formula & space group & case & functional & remark & surface energy σ [J/m2] \\
\hline
Ti$_2$Se$_3$(010) surface & P2$_1$/m, monoclinic & 5.3-Å-thick slab & GAM & doubtful: it includes the strain energy of another functional's geometry & 0.39 \\
strontium peroxide(100) surface & Immm, orthorhombic & 10.5-Å-thick slab & r2SCAN & - & 0.90 \\
Sn$_3$Au$_2$(10$\bar{1}$1) surface & R$\bar{3}$c, rhombohedral & 8.8-Å-thick slab & HSE06 & doubtful: it includes the strain energy of another functional's geometry & 0.43 \\
MgCa$_4$(110) surface & P$\bar{4}$2$_1$c, tetragonal & 5.0-Å-thick slab & vdW-DF2 & doubtful: it includes the strain energy of another functional's geometry & 0.39 \\